Computed values

Within PET-OMAD-S (machine-learned potential), Ga2PdPtZr2 [P-6m2, hexagonal] is found to have a B0 of 131 GPa.